Calculated properties

With DFT (PBEsol), we obtain for a sheet of Al3GaTe2SeS a mixing enthalpy ΔH$_{mix}$ with respect to Al$_{4}$Te$_{2}$SeS and Ga$_{4}$Te$_{2}$SeS in the same 2D structure of 11.59 meV/atom.